Computed values

* hydroxylated m-HfO2(-111) slab with 2.3 singly coordinated and 2.3 bridge-bonded OH groups per nm² of surface, C atom (bonded to O and S, and to O of the surface) of intact adsorbed COS, coverage 0.76 per nm²: PBEsol ΔSCF on r2SCAN+rVV10 geometries (remark: its lab check passed, but had no case like this; at best metastable, as a reacted form is lower; less sure, as electrons probably drifted into a level that the hole pulls down) E_B(C 1s) (adsorbate-free surface E_vac = 0, calibrated to one experimental line) 293.65 eV